Calculated properties

Ca4MgTe5 (No. 71)
functional: optB88-vdW
formation energy from the elements: -1.64 eV/atom

MgYAl4 (No. 164)
functional: PET-OMat-S (machine-learned potential)
formation energy from the elements: -0.29 eV/atom

TiIr2 (No. 62)
functional: MACE-MPA-0 (machine-learned potential)
formation energy from the elements: -0.74 eV/atom

Hg2ZnS3 (No. 36)
functional: PBEsol+SOC
remark: doubtful: it includes the strain energy of another functional's geometry
formation energy from the elements: -0.41 eV/atom